{"compound": "dissociative electron attachment to gas-phase MoOBr3 yielding O⁻ and MoBr3", "method": "PBE0-D3(BJ)//ωB97X-D3(BJ)", "remark": "not checked against measurements", "0 K thermochemical threshold energy [eV]": 4.51}
{"compound": "gas-phase ion-pair formation e⁻ + SeCl(OiPr) → SeCl⁻ + OiPr⁺ (rearranged) + e⁻", "method": "ωB97M-V//ωB97X-D3(BJ)", "remark": "not checked against measurements", "0 K thermochemical threshold energy [eV]": 5.53}
{"compound": "gas-phase dissociative ionization e⁻ + SiPh(OMe) → Si(OMe)⁺ + Ph + 2 e⁻", "method": "PBE0-D3(BJ)//ωB97X-D3(BJ)", "remark": "not checked against measurements", "0 K thermochemical threshold energy [eV]": 9.93}
{"compound": "gas-phase electron-impact dissociative ionization e + Pd(OH)2 → Pd(OH)⁺ + OH + 2e", "method": "PBE0-D3(BJ)//ωB97X-D3(BJ)", "remark": "not checked against measurements", "0 K thermochemical threshold energy [eV]": 11.37}
{"compound": "gas-phase dissociative electron attachment e⁻ + CuH(acac) → Cu(acac) + H⁻", "system": "acac: acetylacetonato", "method": "r2SCAN-D4//ωB97X-D3(BJ)", "remark": "not checked against measurements", "0 K thermochemical threshold energy [eV]": 1.57}
{"compound": "the gas-phase dissociative electron attachment e⁻ + NiCl2(C2H4) → NiCl(C2H4) + Cl⁻", "method": "B2GP-PLYP-D3(BJ)//ωB97X-D3(BJ)", "remark": "not checked against measurements; spin-contaminated", "0 K thermochemical threshold energy [eV]": -1.34}
{"compound": "gas-phase dissociative ionization e⁻ + AlH(OEt) → Al(OEt)⁺ + H + 2 e⁻", "method": "r2SCAN-D4//ωB97X-D3(BJ)", "remark": "not checked against measurements", "0 K thermochemical threshold energy [eV]": 10.06}
{"compound": "gas-phase dissociative electron attachment e⁻ + AlMe2(hfac) → AlMe2 + hfac⁻", "system": "hfac: hexafluoroacetylacetonato", "method": "ωB97M-V//ωB97X-D3(BJ)", "remark": "not checked against measurements", "0 K thermochemical threshold energy [eV]": 2.06}
{"compound": "reaction CoF(CO)3(g) + e⁻ → Co(CO)3⁺(g) + F⁻(g) + e⁻", "method": "PBE0-D3(BJ)//ωB97X-D3(BJ)", "remark": "not checked against measurements; a ground state's spin is unsure", "0 K thermochemical threshold energy [eV]": 8.11}
{"compound": "gas-phase dissociative ionization e⁻ + GaH3(thf) → GaH3⁺ (as loosely held pieces) + THF + 2 e⁻", "system": "thf: tetrahydrofuran", "method": "r2SCAN-D4//ωB97X-D3(BJ)", "remark": "not checked against measurements", "0 K thermochemical threshold energy [eV]": 10.90}
{"compound": "gas-phase dissociative ionization e⁻ + Ir(C4H6) → Ir⁺ + 1,3-C4H6 + 2 e⁻", "system": "ligand: butadiene", "method": "r2SCAN-D4//ωB97X-D3(BJ)", "remark": "not checked against measurements; includes a large, rough spin-orbit shift; a ground state's spin is unsure", "0 K thermochemical threshold energy [eV]": 11.36}
{"compound": "reaction WF5(NCO)(g) + e⁻ → WF4(NCO)⁺(g) + F⁻(g) + e⁻", "method": "B2GP-PLYP-D3(BJ)//ωB97X-D3(BJ)", "remark": "not checked against measurements", "0 K thermochemical threshold energy [eV]": 9.81}